First-principles data

When KCaAl2F9 in C2221, no. 20 is calculated with r2SCAN, the calculated density is 3.07 g/cc, the signed distance to the hull of all other phases (positive above) is -7 meV per atom and the atomization energy per atom is 5.25 eV atom⁻¹.
When Zn2GeO3 in Fm-3c is calculated with r2SCAN, the calculated density is 5.35 g/cc, the signed distance to the hull of all other phases (positive above) is 150 meV per atom and the atomization energy per atom is 3.98 eV atom⁻¹.
When Fe3IrCd in Pmma, no. 51 is calculated with r2SCAN, the calculated density is 10.95 g/cc, the signed distance to the hull of all other phases (positive above) is 36 meV per atom, the atomization energy per atom is 4.54 eV atom⁻¹ and the total DOS at the Fermi energy is 0.40 per eV per atom.
When In2TeSe5 in P-3m1, no. 164 is calculated with r2SCAN+rVV10, the calculated density is 5.95 g/cc, the signed distance to the hull of all other phases (positive above) is 161 meV per atom, the atomization energy per atom is 2.93 eV atom⁻¹ and the total DOS at the Fermi energy is 0.24 per eV per atom.
When Hg2GeSe4 (tetragonal, low-temperature modification, I-4) is measured, the density is 7.2 g/cm³ (calculated from X-ray cell). We ran r2SCAN+rVV10 on Hg2GeSe4 in Fd-3m, no. 227 and found that its calculated density is 7.38 g/cc, its signed distance to the hull of all other phases (positive above) is 217 meV per atom, its atomization energy per atom is 2.41 eV atom⁻¹ and its total DOS at the Fermi energy is 0.50 per eV per atom.
We ran r2SCAN+U on InGaTiO5 in Pnma, no. 62 and found that its calculated density is 5.92 g/cc.
We ran r2SCAN on AuInGa2O6 in C2/m, no. 12 and found that its calculated density is 7.80 g/cc, its signed distance to the hull of all other phases (positive above) is 63 meV per atom and its atomization energy per atom is 4.35 eV atom⁻¹.
When YZr2Te3 in P63/mmc, no. 194 is calculated with r2SCAN+rVV10, the calculated density is 7.08 g/cc, the signed distance to the hull of all other phases (positive above) is 77 meV per atom, the atomization energy per atom is 5.16 eV atom⁻¹ and the total DOS at the Fermi energy is 0.30 per eV per atom.
When CrGe3 in P6/mmm, no. 191 (NSP calculation) is calculated with r2SCAN, the calculated density is 6.11 g/cc, the atomization energy per atom is 3.48 eV atom⁻¹ and the total DOS at the Fermi energy is 0.527 per eV per atom.
When ClF6 in Im-3m, no. 229 is calculated with r2SCAN, the calculated density is 2.49 g/cc, the signed distance to the hull of all other phases (positive above) is 40 meV per atom, the atomization energy per atom is 1.48 eV atom⁻¹ and the total DOS at the Fermi energy is 0.43 per eV per atom.
We ran r2SCAN on YFeGe in P4/nmm, no. 129 and found that its calculated density is 6.28 g/cc, its signed distance to the hull of all other phases (positive above) is 90 meV per atom, its atomization energy per atom is 4.78 eV atom⁻¹ and its total DOS at the Fermi energy is 0.48 per eV per atom.
When IrTeF7 in P2/c, no. 13 is calculated with r2SCAN+rVV10, the calculated density is 6.60 g/cc, the signed distance to the hull of all other phases (positive above) is 117 meV per atom and the atomization energy per atom is 3.65 eV atom⁻¹.
When AlO(NO3) in I-4 is calculated with r2SCAN+rVV10, the calculated density is 2.65 g/cc, the signed distance to the hull of all other phases (positive above) is 33 meV per atom and the atomization energy per atom is 4.82 eV atom⁻¹.
When Ag2ScCl7 in C2/c is calculated with r2SCAN+rVV10, the calculated density is 3.45 g/cc, the signed distance to the hull of all other phases (positive above) is 23 meV per atom and the atomization energy per atom is 3.30 eV atom⁻¹.
We ran r2SCAN on RhRu2O6 in P42/mnm and found that its calculated density is 7.09 g/cc, its signed distance to the hull of all other phases (positive above) is -2 meV per atom, its atomization energy per atom is 5.03 eV atom⁻¹ and its total DOS at the Fermi energy is 0.63 per eV per atom.
We ran r2SCAN+rVV10 on Ga2TaSe5 in P-1, no. 2 and found that its calculated density is 6.15 g/cc, its signed distance to the hull of all other phases (positive above) is 90 meV per atom and its atomization energy per atom is 4.19 eV atom⁻¹.
When Ta2WO7 in P21/c, no. 14 is calculated with r2SCAN+rVV10, the calculated density is 9.31 g/cc, the signed distance to the hull of all other phases (positive above) is 15 meV per atom, the atomization energy per atom is 7.32 eV atom⁻¹ and the total DOS at the Fermi energy is 0.06 per eV per atom.
We ran r2SCAN on Mn8Si in P1, no. 1 and found that its calculated density is 6.40 g/cc, its signed distance to the hull of all other phases (positive above) is 73 meV per atom, its atomization energy per atom is 3.44 eV atom⁻¹ and its total DOS at the Fermi energy is 0.57 per eV per atom.
When W4Sb2Se11 in R3, no. 146 is calculated with optB86b-vdW, the calculated density is 7.19 g/cc.
We ran r2SCAN+rVV10 on YMoSbO7 in P21/c, no. 14 and found that its calculated density is 5.57 g/cc, its signed distance to the hull of all other phases (positive above) is 17 meV per atom and its atomization energy per atom is 5.75 eV atom⁻¹.
We ran r2SCAN+rVV10 on Ti3AuSb5 in Pnma, no. 62 and found that its calculated density is 8.35 g/cc, its signed distance to the hull of all other phases (positive above) is 57 meV per atom, its atomization energy per atom is 4.02 eV atom⁻¹ and its total DOS at the Fermi energy is 0.58 per eV per atom.
We ran r2SCAN+rVV10 on PdScAlTe5 in P3m1, no. 156 and found that its calculated density is 5.93 g/cc, its signed distance to the hull of all other phases (positive above) is 25 meV per atom, its atomization energy per atom is 3.84 eV atom⁻¹ and its total DOS at the Fermi energy is 0.28 per eV per atom.
When TiMoCo2Si2 in I-42d, no. 122 is calculated with r2SCAN+rVV10, the calculated density is 6.37 g/cc, the signed distance to the hull of all other phases (positive above) is 56 meV per atom and the atomization energy per atom is 5.65 eV atom⁻¹.
We ran r2SCAN+rVV10 on CuMgCrTe3 in P21/m and found that its calculated density is 5.99 g/cc, its signed distance to the hull of all other phases (positive above) is 53 meV per atom, its atomization energy per atom is 3.39 eV atom⁻¹ and its total DOS at the Fermi energy is 0.19 per eV per atom.